DFT results

Compound  System  Functional  Remark  ¹¹⁵In quadrupolar coupling constant C_Q [MHz]
amorphous InGaZnO4 (cooled at 3 K/ps)  In atom (bonded to 6 O; 3.44 Å from the defect) at an O vacancy (charge 0; the missing O was bonded to 3 Ga; nearest metals Ga at 1.7 Å, Ga at 1.9 Å, Ga at 2.4 Å, Ga at 2.8 Å and Zn at 3.3 Å)  HSE06 on r2SCAN geometries  such values missed their lab check, which had only other elements; a learned potential made the glass  198